DFT results

crystal & symmetry & functional & theoretical minimum vertical gap between the valence and conduction bands [eV] \\
\hline
LiNbRhIn & F$\bar{4}$3m & r2SCAN meta-GGA & 1.15 \\